DFT results

formula & system & theory & remark & result \\
\hline
amorphous 3:2:1 indium-gallium-zinc oxide & O atom (bonded to 3 In and 1 Ga; 3.03 Å from the defect) at an O vacancy (charge 0; the missing O was bonded to 3 In and 1 Ga; nearest metals In at 1.9 Å, In at 2.1 Å, In at 2.4 Å, Ga at 2.4 Å and Ga at 3.7 Å) & HSE06 on r2SCAN geometries & such values missed their lab check; a learned potential made the glass; it may ionize in a larger cell & ¹⁷O quadrupole coupling constant (C_Q) -2.01 MHz \\
amorphous In-Ga oxide (In:Ga = 1:1) & O atom (bonded to 3 In and 1 Ga at 1.97 to 2.40 Å), defect-free, quenched sample 8 & r2SCAN with semicore states & such values missed their lab check; a learned potential made the glass & ¹⁷O quadrupole coupling constant (C_Q) 4.32 MHz \\
amorphous 4:1:1 indium-gallium-zinc oxide & O atom (bonded to 4 In; 3.96 Å from the defect) at an O vacancy with one H 3.7 Å away (charge -1; as H on metal; the missing O was bonded to 4 In; the metals nearest to the vacant site are Ga at 1.7 Å, In at 1.7 Å, In at 1.8 Å, In at 3.2 Å and Zn at 3.6 Å) & LAK on r2SCAN geometries & such values missed their lab check; a learned potential made the glass; it may ionize in a larger cell; metals trap two of the electrons, and in HSE06 such forms are almost never as stable as charge +1 & ¹⁷O quadrupole coupling constant (C_Q) 1.67 MHz \\
amorphous 1:4:1 indium-gallium-zinc oxide & O atom (bonded to 1 In, 1 Ga and 1 Zn; 3.18 Å from the defect) at interstitial H (charge +1; as a hydroxyl; nearest metals Ga at 2.4 Å, In at 2.7 Å, Ga at 3.0 Å, Zn at 3.1 Å and Ga at 3.4 Å) & HSE06 on r2SCAN geometries & such values missed their lab check; a learned potential made the glass & ¹⁷O quadrupole coupling constant (C_Q) 5.88 MHz \\
amorphous 2:3:1 indium-gallium-zinc oxide & O atom (bonded to 2 Ga and 2 Zn at 1.91 to 2.13 Å), non-defective cell, melt-quench realization 8 & LAK on r2SCAN geometries & such values missed their lab check; a learned potential made the glass & ¹⁷O quadrupole coupling constant (C_Q) 3.51 MHz \\
amorphous In-Zn oxide (In:Zn = 1:5) & O atom (bonded to 2 In and 2 Zn; 2.97 Å from the defect) at an O vacancy with one H 2.6 Å away (charge +1; as H on metal; the missing O was bonded to 1 In and 3 Zn; the metals nearest to the vacant site are Zn at 2.4 Å, Zn at 2.6 Å, Zn at 2.7 Å, In at 2.9 Å and Zn at 3.1 Å) & HSE06 on r2SCAN geometries & such values missed their lab check; a learned potential made the glass; includes a lasting rearrangement of the glass & ¹⁷O quadrupole coupling constant (C_Q) -1.65 MHz \\
a-In-Zn-O (cation ratio In:Zn = 2:1) & O atom (bonded to 3 In and 1 Zn at 2.02 to 2.34 Å), non-defective cell, melt-quench realization 6 & LAK on r2SCAN geometries & such values missed their lab check; a learned potential made the glass & ¹⁷O quadrupole coupling constant (C_Q) 4.49 MHz \\
amorphous In-Ga-Zn oxide (In:Ga:Zn = 2:1:3) & O atom (bonded to 2 In and 2 Zn; 3.16 Å from the defect) at interstitial H (charge -1; as a hydroxyl; nearest metals In at 2.3 Å, In at 2.5 Å, Zn at 2.5 Å, Zn at 2.6 Å and Zn at 2.7 Å) & HSE06 on r2SCAN geometries & such values missed their lab check; a learned potential made the glass; metals trap two of the electrons, and in HSE06 such forms are almost never as stable as charge +1 & ¹⁷O quadrupole coupling constant (C_Q) -2.72 MHz \\
amorphous 1:3:6 indium-gallium-zinc oxide & O atom (bonded to 2 Ga and 1 Zn at 1.84 to 2.01 Å), non-defective cell, melt-quench realization 8 & LAK on r2SCAN geometries & such values missed their lab check; a learned potential made the glass & ¹⁷O quadrupole coupling constant (C_Q) 4.85 MHz \\
amorphous Ga-Zn oxide (Ga:Zn = 1:2) & O atom (bonded to 4 Zn; 3.79 Å from the defect) at an O vacancy (charge 0; the missing O was bonded to 1 Ga and 2 Zn; nearest metals Zn at 1.3 Å, Ga at 1.6 Å, Zn at 2.2 Å, Zn at 3.4 Å and Ga at 3.4 Å) & LAK on r2SCAN geometries & such values missed their lab check; a learned potential made the glass & ¹⁷O quadrupole coupling constant (C_Q) 2.30 MHz \\
amorphous 2:1:1 indium-gallium-zinc oxide & O atom (neighbours Ga at 1.88 Å (which has 3 O), In at 2.10 Å (5 O), In at 2.15 Å (5 O); 3.01 Å from the defect) at an O vacancy with one H 2.3 Å away (charge -1; as H on metal; the missing O was bonded to 1 In and 2 Ga; the metals nearest to the vacant site are Ga at 1.7 Å, In at 1.7 Å, Ga at 2.2 Å, Zn at 3.2 Å and In at 3.2 Å) & HSE06 on r2SCAN geometries & such values missed their lab check; a learned potential made the glass; it may ionize in a larger cell; metals trap two of the electrons, and in HSE06 such forms are almost never as stable as charge +1 & ¹⁷O quadrupole coupling constant (C_Q) 4.68 MHz; η (EFG) 0.42 \\
amorphous 1:1:4 indium-gallium-zinc oxide & O atom (bonded to 1 In, 1 Ga and 2 Zn; 3.47 Å from the defect) at an O vacancy (charge +2; the missing O was bonded to 1 Ga and 2 Zn; nearest metals Zn at 2.1 Å, Zn at 2.3 Å, Ga at 2.9 Å, Zn at 3.1 Å and Zn at 3.2 Å) & DFT (r2SCAN) & such values missed their lab check; a learned potential made the glass & ¹⁷O quadrupole coupling constant (C_Q) -1.66 MHz; η (EFG) 0.89 \\
amorphous-phase InGaZnO$_4$ & O atom (bonded to 1 In and 2 Ga; 3.24 Å from the defect) at interstitial H (charge +1; as a hydroxyl; nearest metals Ga at 2.6 Å, In at 2.7 Å, In at 2.7 Å, Ga at 3.0 Å and Zn at 3.4 Å) & DFT (r2SCAN) & such values missed their lab check; a learned potential made the glass; includes a lasting rearrangement of the glass & ¹⁷O quadrupole coupling constant (C_Q) 5.92 MHz; η (EFG) 0.46 \\
amorphous 1:3:2 indium-gallium-zinc oxide & O atom (bonded to 1 In, 2 Ga and 1 Zn; 2.63 Å from the defect) at an O vacancy (charge 0; the missing O was bonded to 1 In, 1 Ga and 2 Zn; nearest metals In at 1.5 Å, Zn at 1.8 Å, Ga at 2.0 Å, Zn at 2.5 Å and Ga at 3.6 Å) & DFT (r2SCAN) & such values missed their lab check; a learned potential made the glass & ¹⁷O quadrupole coupling constant (C_Q) -2.89 MHz; η (EFG) 0.25 \\
amorphous-phase Ga$_2$O$_3$ & O atom (bonded to 3 Ga; 2.78 Å from the defect) at an O vacancy holding two H (charge +2; as one H on metal and a hydroxyl; the missing O was bonded to 3 Ga; nearest metals Ga at 1.7 Å, Ga at 2.1 Å, Ga at 2.9 Å, Ga at 3.3 Å and Ga at 3.4 Å) & HSE06 on r2SCAN geometries & such values missed their lab check; a learned potential made the glass & ¹⁷O quadrupole coupling constant (C_Q) 6.37 MHz \\
amorphous In-Ga-Zn oxide (In:Ga:Zn = 1:2:1) & O atom (bonded to 1 In, 1 Ga and 1 Zn; 2.92 Å from the defect) at an O vacancy holding one H (charge +1; as H on metal; the missing O was bonded to 2 Ga and 1 Zn; nearest metals Ga at 1.7 Å, Zn at 2.2 Å, Ga at 2.9 Å, Ga at 3.0 Å and Zn at 3.3 Å) & DFT (r2SCAN) & such values missed their lab check; a learned potential made the glass; includes a lasting rearrangement of the glass & ¹⁷O quadrupole coupling constant (C_Q) 5.18 MHz; η (EFG) 0.47 \\
a-In-Zn-O (cation ratio In:Zn = 5:1) & O atom (bonded to 3 In; 3.62 Å from the defect) at interstitial H (charge +1; as a hydroxyl; nearest metals Zn at 2.5 Å, Zn at 2.5 Å, In at 2.7 Å, In at 2.7 Å and In at 2.8 Å) & LAK on r2SCAN geometries & such values missed their lab check; a learned potential made the glass & ¹⁷O quadrupole coupling constant (C_Q) 4.11 MHz \\
a-Ga-Zn-O (cation ratio Ga:Zn = 5:1) & O atom (bonded to 3 Ga; 2.81 Å from the defect) at interstitial H (charge -1; as H on metal; nearest metals Ga at 1.5 Å, Ga at 2.5 Å, Ga at 2.8 Å, Ga at 2.9 Å and Ga at 2.9 Å) & LAK on r2SCAN geometries & such values missed their lab check; a learned potential made the glass; usually not the lowest form at this charge; includes a lasting rearrangement of the glass & ¹⁷O quadrupole coupling constant (C_Q) 5.41 MHz \\
amorphous In-Ga-Zn oxide (In:Ga:Zn = 10:1:1) & O atom (bonded to 3 In and 1 Zn; 3.17 Å from the defect) at an O vacancy (charge +2; the missing O was bonded to 2 In and 1 Zn; nearest metals Zn at 1.9 Å, In at 2.2 Å, In at 2.3 Å, In at 3.2 Å and In at 3.5 Å) & HSE06 on r2SCAN geometries & such values missed their lab check; a learned potential made the glass & ¹⁷O quadrupole coupling constant (C_Q) -3.76 MHz \\
amorphous In-Ga-Zn oxide (In:Ga:Zn = 1:1:2) & O atom (bonded to 1 In, 1 Ga and 1 Zn; 2.61 Å from the defect) at an O vacancy (charge +2; the missing O was bonded to 2 In and 2 Zn; nearest metals Zn at 1.8 Å, In at 2.3 Å, In at 2.3 Å, Zn at 2.8 Å and Ga at 3.3 Å) & HSE06 on r2SCAN geometries & such values missed their lab check; a learned potential made the glass & ¹⁷O quadrupole coupling constant (C_Q) 4.51 MHz \\
amorphous 5:1:3 indium-gallium-zinc oxide & O atom (bonded to 2 In and 1 Zn; 3.55 Å from the defect) at interstitial H (charge -1; as a hydroxyl; nearest metals Zn at 2.6 Å, Zn at 2.6 Å, In at 2.6 Å, In at 2.6 Å and Ga at 2.7 Å) & HSE06 on r2SCAN geometries & such values missed their lab check; a learned potential made the glass; metals trap two of the electrons, and in HSE06 such forms are almost never as stable as charge +1; includes a lasting rearrangement of the glass & ¹⁷O quadrupole coupling constant (C_Q) 5.79 MHz \\
a-In-Zn-O (cation ratio In:Zn = 1:2) & O atom (bonded to 3 In and 1 Zn at 1.99 to 2.27 Å), non-defective cell, melt-quench realization 6 & r2SCAN with semicore states & such values missed their lab check; a learned potential made the glass & ¹⁷O quadrupole coupling constant (C_Q) -1.92 MHz \\
amorphous 3:1:1 indium-gallium-zinc oxide & O atom (bonded to 1 In, 1 Ga and 1 Zn at 1.87 to 2.13 Å), non-defective cell, melt-quench realization 7 & r2SCAN with semicore states & such values missed their lab check; a learned potential made the glass & ¹⁷O quadrupole coupling constant (C_Q) 4.28 MHz \\
a-Ga-Zn-O (cation ratio Ga:Zn = 1:5) & O atom (bonded to 4 Zn; 3.20 Å from the defect) at an O vacancy (charge 0; the missing O was bonded to 1 Ga and 3 Zn; nearest metals Zn at 1.6 Å, Ga at 1.6 Å, Zn at 2.4 Å, Zn at 2.4 Å and Ga at 3.2 Å) & HSE06 on r2SCAN geometries & such values missed their lab check; a learned potential made the glass & ¹⁷O quadrupole coupling constant (C_Q) -2.06 MHz \\